Simulation summary

the gas-phase reaction Sb(OMe)3 → Sb(OMe)2 + OMe | r2SCAN-D4//PBE0-D3(BJ) (remark: not checked against measurements) | bond dissociation enthalpy at 298 K: 297.8 kJ/mol
gas-phase reaction Bi(CF3)3 → Bi(CF3)2 + CF3 | PBE0-D3(BJ) (remark: not checked against measurements) | bond dissociation enthalpy at 298 K: 185.8 kJ/mol | reaction entropy change at 298 K, 1 bar: 185 J/(mol K)
gas-phase reaction BCl2(Me-amd) → BCl2 + Me-amd, Me-amd: N,N'-dimethylacetamidinato | PBE0-D3(BJ) (remark: not checked against measurements) | bond dissociation enthalpy at 298 K: 508.6 kJ/mol | reaction entropy change at 298 K, 1 bar: 186 J/(mol K)
gas-phase reaction La(thd)3 → La(thd)2 + thd, thd: 2,2,6,6-tetramethyl-3,5-heptanedionato | ωB97M(2)//PBE0-D3(BJ) (remark: not checked against measurements; the functionals disagree widely) | bond dissociation enthalpy at 298 K: 528.6 kJ/mol
gas-phase reaction SiCl3(StBu) → SiCl3 + StBu | CCSD(T)//PBE0-D3(BJ) (remark: not checked against measurements) | bond dissociation enthalpy at 298 K: 362.7 kJ/mol
gas-phase reaction BMe2(OEt) → BMe(OEt) + Me | CCSD(T)//PBE0-D3(BJ) (remark: not checked against measurements) | bond dissociation enthalpy at 298 K: 424.5 kJ/mol
gas-phase reaction Y(vinyl)Cl2 → YCl2 + vinyl | CCSD(T)//PBE0-D3(BJ) (remark: not checked against measurements) | bond dissociation enthalpy at 298 K: 343.6 kJ/mol
gas-phase reaction Sn(tBu)4 → Sn(tBu)3 + tBu | PBE0-D3(BJ) | bond dissociation enthalpy at 298 K: 223.5 kJ/mol | reaction entropy change at 298 K, 1 bar: 236 J/(mol K)